Calculated properties

1. Al2Sc (No. 227), (O(i)–V(Sc)) defect complex: DFT-r2SCAN Ω_rel (supercell size: 192 sites) 7.7 Å3, shortest defect–Al distance 1.84 Å, offset of the O atom from the centre of the vacant lattice site 3.07 Å
2. periclase (MgO), Bi(Mg) defect, charge +3, defect conc. 1E20 cm-3, w/o free-carrier scattering: HSE06 (partly with r2SCAN force constants) + T-matrix and Boltzmann transport (remark: the same calculation in r2SCAN missed its lab check on dopants that give free carriers; the defect's scattering is probably a little low) suppression of the phonon thermal conductivity at 300 K 41 %, defect contribution to the thermal resistivity at 300 K 12 m K/kW
3. the gas-phase ligand exchange TaH3F2 + AlH3 → TaH4F + AlH2F: collision-limit rate theory on ωB97M-V//ωB97X-D3(BJ) (remark: not checked against measurements; no saddle was found, and the real rate may be far lower; the pair may be trapped as a complex) log10 of an upper limit on the reaction probability per collision at 100 °C in the high-pressure limit -4.6, log10 of an upper limit on the reaction probability per collision at 200 °C in the high-pressure limit -3.3, log10 of an upper limit on the reaction probability per collision at 300 °C in the high-pressure limit -2.5, log10 of an upper limit on the reaction probability per collision at 400 °C in the high-pressure limit -1.9
4. Mo3Si (Pm-3n), free-standing 1.12 nm thick (110) film, 13 atomic layers, both faces Si-terminated: RPBE on rescaled r2SCAN geometries (remark: not checked against measurements) energy per atom relative to the bulk crystal at 0 K (excess atoms referenced to diamond-structure Si) 0.237 eV per atom, surface energy per nominal area at 0 K (excess atoms referenced to diamond-cubic Si) 1.44 J/m2
5. amorphous silicon oxycarbide with 9% C and no H (modelled as Si42C10O64), reaction Si-O + H2S → Si-SH + H-O of one molecule with one Si-O bond, at the bond with the lowest transition state found: PBE0-D3(BJ) on r2SCAN+rVV10 geometries (remark: barely checked against measurements; the glass is a bond-switching model; probably about 0.2 eV too low, to judge by coupled cluster on molecules) E_act with respect to the molecule's most favorable state next to the bond 0.95 eV
6. non-crystalline Ga-Zn oxide of metal composition Ga:Zn = 2:1, Ga atom (bonded to 5 O; 3.85 Å from the defect) at an O vacancy with one H 3.0 Å away (charge -1; as H on metal; the missing O was bonded to 2 Ga and 2 Zn; the metals nearest to the vacant site are Ga at 1.1 Å, Ga at 1.7 Å, Zn at 2.5 Å, Ga at 3.2 Å and Zn at 3.4 Å): HSE06 on r2SCAN geometries (remark: such values missed their lab check; a learned potential made the glass; metals trap two of the electrons; includes a lasting rearrangement of the glass; the sign means little, as η is near 1) ⁷¹Ga quadrupolar coupling constant C_Q 6.4 MHz
7. reaction [V(H2O)6]³⁺ + H3SiO4⁻ ⇌ [V(H3SiO4)(H2O)5]²⁺ + H2O in aqueous solution, ligand, in any protonation state: silicate: ωB97M-V/SMD//B3LYP-D4 with no outer waters (remark: this method missed its lab check; the method's mean absolute error on like measurements is 9.3 log units) log10 of the association constant at 25 °C 20.9, standard Gibbs free energy change for the reaction at 25 °C -119.3 kJ/mol
8. gaseous RuCl(CO)4, name: tetracarbonylchlororuthenium: G0W0@ωB97X-D3(BJ)//ωB97X-D3(BJ) (remark: not checked against measurements) binding energy of the occupied level numbered 7 from the HOMO, degenerate sets counted once 10.9 eV, binding energy of the occupied level numbered 8 from the HOMO, degenerate sets counted once 11.3 eV, binding energy of the occupied level numbered 9 from the HOMO, degenerate sets counted once 11.4 eV, binding energy of the occupied level numbered 10 from the HOMO, degenerate sets counted once 11.5 eV, binding energy of the occupied level numbered 11 from the HOMO, degenerate sets counted once 11.6 eV, binding energy of the occupied level numbered 12 from the HOMO, degenerate sets counted once 15.2 eV
9. (101)-oriented alpha-cristobalite SiO2 with 4.9 Q3 Si-OH surface sites per nm², band of the symmetric N-C stretch of CH3 bonded to N (mixed with the rock of CH3 bonded to N; Si-N stretch of N bonded to two C and Si; the higher in wavenumber of 2 such; one mode per cell) at the reacting site after the step Hf-O-H* + SiH(NMe2)3 → Hf-O-SiH(NMe2)2* + HNMe2 (earlier: HfCl4 binds at O-H and loses Cl as HCl, then H2O replaces the grafted group's Cl with OH, releasing HCl (three times)), lateral cell size 1.6 nm²: rev-vdW-DF2 (remark: such values missed their lab check in r2SCAN+rVV10; the product may have lower forms) band position (harmonic approximation) 992 cm-1
10. aqueous reaction [TaO(OH)4(H2O)]⁻ + C6H5NO2 → [TaO(C6H4NO2)(OH)3]⁻ + 2 H2O, ligand, in any protonation state: picolinate: ωB97M-V/C-PCM//B3LYP-D4 with no outer waters (remark: not checked against measurements, and ωB97M-V/SMD's mean absolute error on binding constants is 9.3 log units) log10(K_eq) at T = 25 °C 11.8
11. one adsorbed Sb atom on the bare (10-10) surface of AlN: r2SCAN+rVV10 closest N separation at the diffusion saddle point (lowest-barrier hop) 2.47 Å, adatom height at the transition state of the easiest hop, relative to the clean surface's outermost atom 1.89 Å, QTAIM (Bader) charge at the saddle point of the lowest-barrier hop -0.14 e, magnitude of the adatom's Hirshfeld magnetic moment (spin only) at the easiest hop's transition state 0.40 Bohr magnetons
12. monoclinic ZrO2 (P21/c), Ir on Zr's site, net spin 1 μB at charge 0 and 0 μB at charge -1: DD-r2SCAN (remark: such values missed their lab check) classical (Franck-Condon) emission energy for radiative electron capture at charge 0 2.20 eV, E_abs for electron photoemission to the conduction band from q = -1 (vertical) 3.88 eV
13. bare (110) facet of InP, band of the In-O stretch of O bonded to In and Mo (one mode per cell) at the reacting site after the step MoO2Cl2 → MoO2Cl* + Cl*, lateral cell size 1.5 nm²: rev-vdW-DF2 (remark: not checked against measurements; the product may have lower forms) IR intensity per cell with the field normal to the surface 0.0 km/mol
14. dissociation of adsorbed SiF3CH3 into adsorbed SiF2CH3 and F on Si/Ti-terminated C54 TiSi2(131) (a < b < c setting): rev-vdW-DF2 (remark: DFT didn't follow the whole path) length of the breaking Si-F bond in the transition state 1.69 Å, ν_imag of the transition state (magnitude, slab frozen) 147 cm-1, net atomic Bader charges summed over the adsorbate in the transition state -0.23 e, change in forward activation energy on including zero-point energy -0.03 eV
15. non-crystalline Ga-Zn oxide of metal composition Ga:Zn = 1:1, O atom (bonded to 2 Ga and 2 Zn at 1.85 to 2.15 Å) (the higher in coupling of 2 such), defect-free quenched configuration #3: HSE06 on r2SCAN geometries (remark: such values missed their lab check; a learned potential made the glass) ¹⁷O QCC (C_Q) 2.41 MHz
16. zinc-blende ZnS, V(S) defect, charge 0, atom: S with 4 Zn at 2.26 to 2.36 Å, 3.8 Å from the defect: PBEsol ΔSCF on r2SCAN geometries (remark: such values missed their lab check, which had only other elements) S 2p binding energy shift with respect to the pristine bulk 0.18 eV
17. non-crystalline In-Ga oxide of metal composition In:Ga = 1:2, O atom (bonded to 1 In and 2 Ga; 3.44 Å from the defect) at interstitial H (charge +1; as a hydroxyl; nearest metals Ga at 2.4 Å, Ga at 2.5 Å, In at 2.5 Å, Ga at 2.6 Å and In at 2.8 Å): LAK on r2SCAN geometries (remark: such values missed their lab check; a learned potential made the glass) ¹⁷O QCC (C_Q) -4.79 MHz
18. NbN (No. 187), vacancy-mediated migration of nickel, substitutional on the Nb site, paired with V_Nb: RPBE on r2SCAN geometries (remark: not checked against measurements) solute–vacancy binding enthalpy at 0 K (positive when the pair is bound) 0.48 eV
19. Si(111) with a monolayer of H (one on each outermost Si atom), etch step (*Si)3Si(CH3) + HCl(g) → (*Si)2SiCl(CH3) + *SiH (HCl breaking the Si-Si back bond), periodic slab with a lateral area of 1.15 nm²: HSE06-D3(BJ)//r2SCAN+rVV10 (remark: its k-points omit Γ, so the gap may be too wide) computed pre-reaction bandgap of the thin slab with surface states 1.85 eV, highest occupied orbital energy of the initial slab on the absolute vacuum scale -5.12 eV, slab LUMO energy vs. vacuum before the reaction step -3.27 eV, computed electronic gap of the thin slab model at the TS geometry, counting surface states 1.87 eV, computed energy gap E_g of the thin slab with its surface states after reaction, before product desorption 1.91 eV
20. TaAl3 (No. 139), D0₂₂ structure, uniaxial strain (not stress) normal to (110), lateral lattice constrained: RPBE true stress σ at a tensile strain of 18% 23.0 GPa, true stress σ at a tensile strain of 21% 23.2 GPa, true stress σ at a tensile strain of 24% 22.9 GPa, true stress σ at a tensile strain of 27% 22.3 GPa
21. lone bismuth adatom on bare cubic-phase TaN(100) with a distorted structure: r2SCAN+rVV10 (remark: this method missed its lab check on metal adatoms; the slab's magnetism may be an artefact; a soft, vacancy-free slab, unlike the real crystal) adatom binding energy relative to the free atom (negative = bound) -2.701 eV
22. product complex of the gas-phase ligand exchange MoO2(acac)2 + SiH(CH3)3 → MoH(O)2(acac) + Si(CH3)3(OC(CH3)(CHC(CH3)(O))), singlet; acac: acetylacetonate: ωB97M-V//ωB97X-D3(BJ) (remark: not checked against measurements) enthalpy relative to the separated reactants at 298 K -11.3 kJ/mol
23. β-Si3N4(0001) with 6.0 NH2 and 6.0 NH per nm², Si atom (in H8NSi3; bonded to 2 H and N, and to N of the surface) of the adsorbed product of the step N-H* + SiH3(NSi2H6) → N-SiH2(NSi2H6)* + H2, coverage 0.67 per nm²: r2SCAN ΔSCF on r2SCAN+rVV10 geometries (remark: not checked against measurements; the product may have lower forms) Si 2p3/2 photoelectron binding-energy shift ΔE_b, taking Si bonded to 3 H and N in gaseous SiH3(NSi2H6) as zero -1.78 eV, initial-state contribution to the Si 2p3/2 core-level shift relative to Si bonded to 3 H and N in gaseous SiH3(NSi2H6) -0.60 eV, relaxation part of the Si 2p3/2 core-level binding-energy shift relative to Si with 3 H and N neighbors in isolated gas-phase SiH3(NSi2H6) -1.18 eV
24. LiIr3 (No. 44), (111) single crystal, transport along [10-1], fully diffuse surface scattering (p = 0): r2SCAN + a Boltzmann size-effect model (remark: not checked against measurements; its bulk resistivity comes from a calculation that missed its lab check) electrical resistivity at T = 295 K for a square cross-section interconnect line with 5 nm width 28.7 μΩ cm, electrical resistivity at T = 295 K for a square cross-section interconnect line with 10 nm width 22.2 μΩ cm, electrical resistivity at T = 295 K for a square cross-section interconnect line with 20 nm width 18.6 μΩ cm